Calculated properties

| Compound | Symmetry | Theory | Bulk modulus [GPa] |
|---|---|---|---|
| tetragonal FeOs₂Al₂ | I4/mmm, No. 139 | r²SCAN | 227 |
| trigonal InSbTe | P3̄m1, No. 164 | r2SCAN+rVV10 | 23 |
| orthorhombic Zn₃CoO₄ | Pmc2₁, No. 26 | r2SCAN+U | 149 |
| orthorhombic Sr₉La₆Al₆Tc₄O₃₅ | Immm, No. 71 | r²SCAN | 169 |
| monoclinic Cu₃O₄ | P2₁, No. 4 | r2SCAN+U | 104 |
| cubic Bi₈Ni₁₂O₃₇ | P23, No. 195 | r²SCAN | 123 |
| tetragonal Mg₄ScPS₄ | I4/m, No. 87 | r²SCAN | 82 |
| cubic CrBe₃ | Pm3̄m, No. 221 | r²SCAN | 167 |
| NiRuCl6 | R-3 | r2SCAN+U+rVV10 | 47 |
| InAlAs2 | Pna21 | r2SCAN+rVV10 | 69 |
| rhombohedral BeGeO₃ | R3̄c, No. 167 | r²SCAN | 251 |
| Hf2TiNbGa2 | P42/mmc | r²SCAN | 136 |
| cubic Co₇NiSi₁₆ | Fm3̄m, No. 225 | r²SCAN | 196 |
| cubic Ti₄Fe₄Rh₃Sn₄ | P4̄3m, No. 215 | r²SCAN | 148 |
| orthorhombic MoB₂O₆ | Pmn2₁, No. 31 | r²SCAN | 28 |
| trigonal BeScON | P3m1, No. 156 | r²SCAN | 196 |
| monoclinic Fe₂GaCrO₆ | Cm, No. 8 | r2SCAN+U | 171 |
| hexagonal ScZr₃B₈ | P6/mmm, No. 191 | r²SCAN | 232 |
| orthorhombic Re₂Ru₃Os₂Ir₅ | Amm2, No. 38 | r²SCAN | 382 |
| monoclinic TaVS₆ | Pm, No. 6 | r²SCAN | 38 |
| NiTa2O6 | P42/mnm | r²SCAN | 210 |
| LiFeSe2 | Pna21 | r2SCAN+rVV10 | 39 |
| orthorhombic SrMg₂Se₄ | Immm, No. 71 | r2SCAN+rVV10 | 53 |
| tetragonal KAgFeF₆ | I4̄, No. 82 | r2SCAN+U | 47 |